| Crystal | Symmetry | Theory | Remark | Result |
|---|---|---|---|---|
| MgCdAsCl | P-6m2 | PBE | doubtful: it includes the strain energy of another functional's geometry | ΔEf -0.67 eV per atom |
| Ga₆P₅As | Cm, no. 8 | WC | - | theoretical band gap 0.66 eV |